Computed values

r2SCAN+rVV10 run on La6Co2Pd (space group P-31m) finished: lanthanum electric field gradient (Vzz) = -3.01 ×10²¹ V/m², quadrupole asymmetry parameter for lanthanum = 0.21, modulus of the lanthanum nuclear quadrupole coupling e²Qq/h = 15.0 MHz, position of the highest-frequency peak in the lanthanum NQR spectrum = 3.20 MHz, cobalt electric field gradient (Vzz) = -0.28 ×10²¹ V/m², quadrupole asymmetry parameter for cobalt = 0.00
r2SCAN+rVV10 run on ZrTaS₄ (zirconium tantalum sulfide) (space group P2/m, monoclinic) finished: zirconium electric field gradient (Vzz) = -3.39 ×10²¹ V/m², quadrupole asymmetry parameter for zirconium = 0.37, modulus of the zirconium nuclear quadrupole coupling e²Qq/h = 14.4 MHz, position of the highest-frequency peak in the zirconium NQR spectrum = 4.21 MHz, tantalum electric field gradient (Vzz) = -12.8 ×10²¹ V/m², quadrupole asymmetry parameter for tantalum = 0.49
r2SCAN+rVV10 run on C12H14O4S (space group P21) finished: sulfur electric field gradient (Vzz) = -1.96 ×10²¹ V/m², quadrupole asymmetry parameter for sulfur = 0.37, modulus of the sulfur nuclear quadrupole coupling e²Qq/h = 3.28 MHz, position of the highest-frequency peak in the sulfur NQR spectrum = 1.68 MHz
r2SCAN+rVV10 run on YSb₃S₆ (space group P2₁/m, monoclinic) finished: yttrium electric field gradient (Vzz) = 1.62 ×10²¹ V/m², quadrupole asymmetry parameter for yttrium = 0.22
r2SCAN run on LiAg₂NpS₄ (lithium silver neptunium sulfide) (space group P2/m, monoclinic) finished: lithium electric field gradient (Vzz) = 0.03 ×10²¹ V/m²
r2SCAN run on TbPtSn (space group P-62m) finished: tin electric field gradient (Vzz) = 8.07 ×10²¹ V/m², quadrupole asymmetry parameter for tin = 0.53
r2SCAN run on Y₄AuC₂ (yttrium gold carbide) (space group Cmcm, orthorhombic) finished: carbon electric field gradient (Vzz) = -0.36 ×10²¹ V/m², quadrupole asymmetry parameter for carbon = 0.94
r2SCAN run on Re3As7 (space group Im-3m) finished: rhenium electric field gradient (Vzz) = -12.6 ×10²¹ V/m², quadrupole asymmetry parameter for rhenium = 0.00, modulus of the rhenium nuclear quadrupole coupling e²Qq/h = 590 MHz, position of the highest-frequency peak in the rhenium NQR spectrum = 177 MHz
r2SCAN run on Sc₄Rh₂PdSn intermetallic (space group R3̄m, rhombohedral) finished: tin electric field gradient (Vzz) = 0.23 ×10²¹ V/m², quadrupole asymmetry parameter for tin = 0.00
r2SCAN run on Y₄Ge₅Si₂ (space group P2/m, monoclinic) finished: silicon electric field gradient (Vzz) = -2.18 ×10²¹ V/m², quadrupole asymmetry parameter for silicon = 0.69
r2SCAN run on K5La4Si4O16F (space group I-4) finished: lanthanum electric field gradient (Vzz) = 10.0 ×10²¹ V/m², quadrupole asymmetry parameter for lanthanum = 0.97, modulus of the lanthanum nuclear quadrupole coupling e²Qq/h = 50.0 MHz, position of the highest-frequency peak in the lanthanum NQR spectrum = 9.63 MHz, silicon electric field gradient (Vzz) = 0.75 ×10²¹ V/m², quadrupole asymmetry parameter for silicon = 0.29
r2SCAN+rVV10 run on Ba₂La₃Se₆ (barium lanthanum selenide) (space group C2/m, monoclinic) finished: barium electric field gradient (Vzz) = -4.71 ×10²¹ V/m², quadrupole asymmetry parameter for barium = 0.01, modulus of the barium nuclear quadrupole coupling e²Qq/h = 26.9 MHz, position of the highest-frequency peak in the barium NQR spectrum = 13.4 MHz